Compound, System, Method, Remark, Result
Cl-terminated Si(001)-(2×1) with rebonded SB steps, "reaction H2(g) + Cl* → H* + HCl(g) (exchange with a surface group; the two bonds swap partners) at a surface Si atom that is rebonded to a step, cell cross-section 4.73 nm² parallel to the surface", r²SCAN+rVV10, -, length of the new H-Si bond in the product 1.49 Å
otherwise clean Si(001)-2×1 with one P atom in the nearest like top site not bonded to the site, "reaction BH2* → BH* + H* (decomposition of an adsorbed fragment; the group's H moves to a surface Si atom that is three or more bonds from its site, and its B atom bonds to a surface Si atom that is two bonds from its site) at the two atoms of one dimer (Si-BH2 and Si-H), cell cross-section 2.36 nm² parallel to the surface", r²SCAN+rVV10, a bare dimer is flat rather than buckled in some state; the surface rearranged as it relaxed, length of the new H-Si bond in the product 1.49 Å; length of the new B-Si bond in the product 2.00 Å
"Cl-covered Si(001)-2×1, with one Ge atom just under the site", "reaction GeH4(g) + Cl* → H* + GeH3Cl(g) (exchange with a surface group; the two bonds swap partners) at a surface Si atom, cell cross-section 2.36 nm² parallel to the surface", r²SCAN+rVV10, -, length of the new H-Si bond in the product 1.49 Å